1. tetragonal KNaMg2Bi2 [P4mm]: PBEsol E_form -0.45 eV/atom
2. Na3As-type lithium phosphide: r2SCAN (remark: doubtful) a-axis lattice constant 4.214 angstrom, mean NN distance 2.466 angstrom, shortest P–X distance (X in the first shell) 2.433 angstrom, longest P bond length in the first coordination shell 2.735 angstrom; vs experiment: a = 4.273, c = 7.594 Å (Na3As type)
3. Zn3MoN4 [I-42m]: HSE06 calculated direct band gap 3.032 eV
4. rhombohedral TaNbCo3Cu [R3m], (0001)-plane biaxial strain: +3%: PBEsol lowest zone-center optical phonon frequency (negative if imaginary) -82.00 cm⁻¹
5. tetragonal YCuSi [P4/nmm]: HSE06 E_form -0.71 eV/atom
6. Mo3Mn [Cmmm]: HSE03 density of electronic states g(E) within roughly 0.2 eV on either side of the Fermi level 0.532 states/eV per atom, electron spin polarization in an energy window around E_F 12.17 %, maximum local spin moment 4.096 μ_B
7. monoclinic Sr2H4SeS3 [Cm]: optB86b-vdW calculated band gap 3.19 eV
8. tetragonal Fr2AuCl5 [P4/mmm]: PBEsol elastic constant C33 31.13 GPa, elastic constant C44 7.13 GPa, Hill-averaged Poisson ratio 0.259, aggregate compressional wave velocity V_P 2.054 km s⁻¹, v_t (polycrystal) 1.171 km s⁻¹, θ_D from elastic constants 119.9 K
9. trigonal RbGeSbBr6 [P312], ε = +2% along [0001], all other strain components zero: r2SCAN (remark: without LO-TO splitting) maximum zone-center phonon frequency (no LO-TO splitting) 186 cm⁻¹
10. cubic ZrIrCoAl [F-43m], (001)-plane biaxial strain: +1.2%: r2SCAN crystal density 10.03 g/cm³, mean NN distance 2.708 angstrom, shortest Ir–X distance (X in the first shell) 2.708 angstrom, longest Ir bond length in the first coordination shell 2.708 angstrom, out-of-plane strain normal to (001) -1.197 %
11. orthorhombic Ba2AuSb [Amm2]: r2SCAN volume 37.1 Å³/atom
12. zinc-blende indium nitride, under biaxial strain of +2.4% in the (001) plane, other dimensions fixed: vdW-DF3-opt1 energy relative to the unstrained structure 14.10 meV atom⁻¹, mean in-plane normal stress in the tension-positive convention 6.092 GPa
13. tetragonal HfCuZn6 [P4/mmm]: PBEsol bulk modulus K 115 GPa
14. tetragonal Ni2CuIn [P4/mmm]: r²SCAN+rVV10 volume 12.7 Å³/atom
15. tetragonal Cs4Ca2MgZnAs4 [I-42m]: SOGGA volume 31.5 Å³/atom
16. monoclinic KMgCuS2 [P2/c], at 1.5 gigapascals: GLLB-SC calculated band gap 4.89 eV
17. tetragonal BaSr2SnO [P4/mmm]: HSE06 elastic constant C44 32.66 GPa, Hill-averaged Poisson ratio 0.195, aggregate compressional wave velocity V_P 4.199 km s⁻¹, v_t (polycrystal) 2.585 km s⁻¹, θ_D from elastic constants 275.9 K
18. monoclinic PbCdSn2Te4 [P2/m], -2.4% uniaxial deformation along [001]: r2SCAN (remark: without LO-TO splitting) maximum zone-center phonon frequency (no LO-TO splitting) 118 cm⁻¹
19. tetragonal Al8NP7 [P-4m2], at 6 gigapascals: r2SCAN volume 17.9 Å³/atom
20. tetragonal WPtCu [P4/nmm], (110)-plane biaxial strain: -1%: r2SCAN lowest zone-center optical phonon frequency (negative if imaginary) 50.90 cm⁻¹
21. tetragonal Nb2ReZn [P4/mmm]: PBEsol volume 15.8 Å³/atom
22. trigonal Sr3S2Se [P-3m1]: LDA E_form -2.26 eV/atom
23. hexagonal MgCu3B [P63/mmc]: PET-OMAD-S (machine-learned potential) lowest zone-center optical phonon frequency (negative if imaginary) -191.9 cm⁻¹
24. MnCo3Ga4 [P4/mmm], +2% uniaxial strain along [001]: PBEsol+SOC magnetic moment per atom 0.27 μB/atom